DFT results

PtLa2N2 [I4/mmm] by PBEsol (remark: without LO-TO splitting) => highest zone-center phonon frequency 549 cm⁻¹